1. initially bare Ge(100), with buckled dimers (p(2×2)), then modified (added F: 12.5 per nm²), recoil ejection of GeF from the surface, kick along the outward normal to the group GeF as a whole, which has 2 Ge-Ge and 2 Ge-F bonds to the surface and whose Ge lies 1.73 Å below the highest atom, 1.28 nm² cell at 0 K, one trajectory after a recoil of 5.754 eV: r²SCAN molecular dynamics m(GeF) within the atomic spheres at t = 147.75 fs 0.16 μB, m(GeF) within the atomic spheres at t = 177.17 fs 0.20 μB